DFT results

Na3InV2O8 (space group C2/m, No. 12)
functional: DFT (r2SCAN)
electron DOS mass m_de: 6.9 m0
effective density of states in the conduction band at 300 K: 4.5e+20 cm⁻³
gap to the next-higher conduction band: 0.29 eV
effective mass (holes): 2.7 m0
valence band DOS mass: 3.4 m0
300 K effective density of valence-band states N_V: 1.6e+20 cm⁻³